RPBE on rescaled PBEsol geometries run on Ir (space group Fm-3m), (5 -1 1) surface, unreconstructed, vicinal to (100) (remark: not checked against measurements) finished: surface energy = 2.65 J/m2
r2SCAN+rVV10//rev-vdW-DF2 run on Ni₂Si (nickel silicide) (space group Pnma, #62), (101) facet, outer planes as cut: Ni/Si/Ni/Ni at depths of 0.0/0.3/0.5/0.6 Å, axes: 5.0 × 3.7 × 7.0 Å (remark: not checked against measurements) finished: surface energy = 2.40 J/m2
one-shot HSE06 on r2SCAN+rVV10 orbitals and geometries run on unsupported (210) nanosheet comprising 5 cationic layers of antipolar Pbca-Hf₀.₅Zr₀.₅O₂, Miller indices referred to a 10.0 × 5.2 × 5.1 Å cell, alternating Hf and Zr planes, clean surface (remark: not checked against measurements) finished: surface energy (mean of both faces) = 1.67 J/m2, energy relative to the bulk monoclinic (P21/c) phase = 819.7 meV per cation, energy of the crystal that it was cut from relative to the bulk monoclinic (P21/c) phase = 55.1 meV per cation
r2SCAN+rVV10 on rescaled PBEsol geometries run on Al3Sc, (243) surface, L12 structure, unreconstructed, vicinal to (111), second lowest-energy edge termination in PBEsol at midway chemical potentials, whose least coordinated atom is Al with 6 neighbours, with 0.33 fewer Sc atoms per period than the crystal and its terraces would have (remark: not checked against measurements) finished: surface energy (chemical potentials midway between the pure elements' limits) = 1.77 J/m2
one-shot HSE06 on r2SCAN+rVV10 orbitals and geometries run on freestanding anatase (I41/amd) TiO₂ (001) slab with 6 cation layers, 6 adsorbed HF per face in a 2×2 cell (57 Å²) (remark: not checked against measurements) finished: surface energy (mean of both faces, relative to the crystal and free HF at 0 K) = -1.10 J/m2, energy change from the bare film (per HF taken up, negative if favorable) = -1.294 eV
LDA on r2SCAN+rVV10 geometries run on a free-standing (-111) film of 5 cation layers cut from monoclinic (P21/c) ZrO2, with 1 × (O replaced by 2 Cl) on each face per 44 Å² cell (remark: not checked against measurements) finished: surface energy (mean of both faces, relative to the crystal and free HCl and H2O at 0 K) = 0.47 J/m2, energy relative to the bulk monoclinic (P21/c) phase and free HCl and H2O at 0 K = 130.0 meV per cation, energy change from the bare film (per O replaced by 2 Cl, taking up HCl and giving off H2O, negative if favorable) = -2.284 eV, magnitude of the difference between its faces' vacuum levels = 0.00 eV
LDA on r2SCAN+rVV10 geometries run on unsupported w-ZnO(0001) film (P6_3mc, 6 cation layers), 2×2 supercell, 2 NH₂⁻ adsorbed on the positive surface and as many H⁺ on the negative surface per 36 Å² cell (remark: not checked against measurements) finished: surface energy (mean of both faces, relative to the crystal and free NH3 at 0 K) = 0.59 J/m2, energy relative to the bulk wurtzite (P63mc) phase and free NH3 at 0 K = 111.9 meV per cation
r2SCAN+rVV10 run on unsupported ultrathin film of rutile-phase GeO₂ (P42/mnm) consisting of 6 cation planes parallel to (101), -2% in-plane biaxial strain, unpassivated (remark: not checked against measurements) finished: surface energy (mean of both faces, relative to the equally strained crystal) = 1.99 J/m2, energy relative to the bulk rutile (P42/mnm) phase without strain = 494.6 meV per cation, energy of the equally strained crystal that it was cut from relative to the bulk rutile (P42/mnm) phase without strain = 33.8 meV per cation, magnitude of the difference between its faces' vacuum levels = 0.00 eV